## Al3Ti (titanium trialuminide) (I4/mmm, No. 139), freestanding [001]-oriented nanowire, 1.06 nm in diameter,, D0₂₂ phase, 48 atoms per 1D unit cell, Al36Ti12
DFT (r2SCAN) results
remark: partly reconstructed from the ideal cut; magnetic here, unlike the bulk, perhaps spuriously
mean change in bond length after relaxation, relative to the as-cut structure: 2.2 %
largest center-to-center distance between atoms across the nanowire: 9.5 Å

## PdSi (palladium monosilicide) (Pnma, No. 62), freestanding [010]-oriented nanowire, 0.87 nm in diameter,, wire stoichiometry Pd7Si7, 14 atoms in the 1D unit cell
DFT (r2SCAN) results
mean change in bond length after relaxation, relative to the as-cut structure: -2.2 %
largest center-to-center distance between atoms across the nanowire: 7.5 Å

## IrSi (iridium monosilicide) (Pnma, No. 62), freestanding [001]-oriented nanowire, 0.86 nm in diameter,, wire stoichiometry Ir13Si13, 26 atoms in the 1D unit cell
DFT (r2SCAN) results
mean change in bond length after relaxation, relative to the as-cut structure: -0.9 %
largest center-to-center distance between atoms across the nanowire: 7.4 Å

## MoP (molybdenum monophosphide) (P-6m2, No. 187), freestanding [2-1-10]-oriented nanowire, 1.91 nm in diameter,, wire stoichiometry Mo32P32, 64 atoms in the 1D unit cell
DFT (r2SCAN) results
remark: magnetic here, unlike the bulk, perhaps spuriously
mean change in bond length after relaxation, relative to the as-cut structure: -0.5 %
largest center-to-center distance between atoms across the nanowire: 18.4 Å

## Al3Zr (I4/mmm), free-standing 0.47 nm diameter [100] nanowire, D023 structure, 4 atoms per repeat, as Al3Zr
DFT (r2SCAN) results
remark: magnetic here, unlike the bulk, perhaps spuriously
mean change in bond length after relaxation, relative to the as-cut structure: -6.0 %
largest center-to-center distance between atoms across the nanowire: 2.7 Å

## OsSi (osmium monosilicide) (Pm-3m, No. 221), freestanding [100]-oriented nanowire, 0.57 nm in diameter,, wire stoichiometry Os3Si3, 6 atoms in the 1D unit cell
DFT (r2SCAN) results
remark: magnetic here, unlike the bulk, perhaps spuriously
mean change in bond length after relaxation, relative to the as-cut structure: -3.3 %
largest center-to-center distance between atoms across the nanowire: 4.3 Å